{"compound": "hexagonal ReSSe", "space_group": "No. 187", "method": "r2SCAN meta-GGA", "DOS within ~0.2 eV of E_F [states/eV per atom]": 0.808}
{"compound": "monoclinic Co5Ni", "space_group": "No. 10", "system": "biaxially strained by +1.5% in the (001) plane", "method": "WC", "magnetization M [μB per atom]": 1.5}
{"compound": "ZrTi2NiSi4", "space_group": "Pm", "method": "GGA-PBE", "ΔE_f [eV per atom]": -0.6}
{"compound": "CoBr2", "system": "sheet", "method": "GGA-PBEsol", "frequency of the lowest Γ-point optical mode (negative values denote imaginary frequencies) [1/cm]": 94.17}
{"compound": "rhombohedral Ga6As", "space_group": "No. 166", "method": "GGA-PBEsol", "calculated VBM–CBM gap [eV]": 0.0}
{"compound": "cubic ScSn3Si4", "space_group": "No. 221", "system": "biaxially strained by -0.75% in the (001) plane", "method": "GFN1-xTB (tight binding)", "V/N [Å³/atom]": 18}
{"compound": "rutile NbO2", "method": "RPBE", "ΔE_f [eV per atom]": -2.5, "measured": "formation enthalpy -797 kJ/mol (rutile type)"}
{"compound": "orthorhombic Au", "space_group": "No. 63", "method": "PET-OMAD-S (machine-learned potential)", "remark": "doubtful", "Debye temperature from elastic constants [K]": 152.8, "measured": "Au (phase not stated): Debye temperature 165 K (value at absolute zero)"}
{"compound": "Li3BiFe2O6", "space_group": "C2/m", "method": "r2SCAN meta-GGA", "highest spin moment of any atom [Bohr magnetons]": 4.060}
{"compound": "rhombohedral InAl5N6", "space_group": "No. 155", "method": "GGA-PBE", "ΔE_f [eV per atom]": -1.0}
{"compound": "tetragonal CuSnO2", "space_group": "No. 99", "method": "DFT-LDA", "DOS within ~0.2 eV of E_F [states/eV per atom]": 0.364, "mean magnitude of the group velocity on the Fermi surface [10⁵ m/s]": 3.596}
{"compound": "monoclinic ordered Si2.5Ge0.5N4", "space_group": "No. 6", "system": "+3% biaxial strain parallel to (001), zero out-of-plane strain", "method": "PBE+D3", "hole conductivity effective mass (directional harmonic mean) [m_e]": 1.049}